Simulation summary

Compound; Space group; Case; Method; Result
tetragonal EuFe2Si2 (europium iron silicide); I4/mmm; Mössbauer hyperfine parameters of 151Eu; r²SCAN; "Eu isomer shift δ (vs. EuF3) -5.9 mm/s; Eu quadrupole interaction eQV_zz -7.47 mm/s; electric field gradient (EFG) Vzz at europium nuclei -5.94 ×10²¹ V/m²; EFG asymmetry parameter η at the Eu site 0.05"
triclinic NaEu(C2O4)(SO3)·3H2O; P-1; Mössbauer hyperfine parameters of 151Eu; r2SCAN+rVV10; Eu isomer shift δ (vs. EuF3) 0.2 mm/s
tetragonal EuB2Se4; I422; Mössbauer hyperfine parameters of 151Eu; r²SCAN; "Eu isomer shift δ (vs. EuF3) -13.4 mm/s; Eu quadrupole interaction eQV_zz 7.51 mm/s; electric field gradient (EFG) Vzz at europium nuclei 5.98 ×10²¹ V/m²; EFG asymmetry parameter η at the Eu site 0.00"
cubic EuRu4P12 (europium ruthenium phosphide); Im-3; Mössbauer hyperfine parameters of 151Eu; r²SCAN; "Eu isomer shift δ (vs. EuF3) -8.6 mm/s; Eu quadrupole interaction eQV_zz 0.00 mm/s"